| compound | space group | case | theory | density of states within about 0.2 eV of the Fermi level [states/eV per atom] |
|---|---|---|---|---|
| BiO<sub>2</sub>Y<sub>2</sub> | I4/mmm | P = 5 GPa | LDA | 0.116 |